| Crystal | Space group | Functional | Calculated largest E_g near the Fermi energy [eV] | Calculated energy gap between occupied and unoccupied states [eV] |
|---|---|---|---|---|
| ScAlO3 (scandium orthoaluminate) | R3c | DFT-PBEsol | 4.762 | 4.762 |
| GeSi11 | P3m1 | DFT-PBE | 0.395 | 0.395 |